Q: What does HSE06 give for TlCaF3 [R3m, rhombohedral]?
A: The volume per atom is 18.2 Å3/atom.

Q: What does PBE give for Cs4Pb9 [I4mm, tetragonal]?
A: The volume per atom is 49.7 Å3/atom.